1. rutile TiO2 (P42/mnm), Ga on Ti's site, charge +1, spin 1, about Cs symmetry, nucleus: Ti with 6 O at 1.83 to 2.13 Å, 2.12 Å from the atom with the most spin: PBEsol on HSE06 geometries isotropic hyperfine parameter a for ⁴⁷Ti 2.25 MHz, anisotropic HFCC b(⁴⁷Ti) in A∥ = A_iso + 2b -0.05 MHz, ⁴⁷Ti quadrupolar coupling constant 11.9 MHz, Voronoi spin population of the atom -0.032 electrons